DFT results

Na/In co-doped zinc-blende ZnO (25% Na and 25% In, as fractions of cation sites), fully relaxed, single Zn24Na12In12O48 SQS | HSE06 on r2SCAN+rVV10 geometries (remark: not checked against measurements) | VBM relative to wurtzite, aligned at the anions 0.47 eV | conduction band minimum relative to that of the wurtzite phase, anion-aligned -0.18 eV
Na-Y co-doped h-BN-like ZnO (8.33% Na, 8.33% Y of cation sites), constrained to be planar, fully relaxed, single Zn40Na4Y4O48 SQS | HSE06 on r2SCAN+rVV10 geometries (remark: not checked against measurements) | VBM relative to wurtzite, aligned at the anions 0.00 eV | conduction band minimum relative to that of the wurtzite phase, anion-aligned 0.01 eV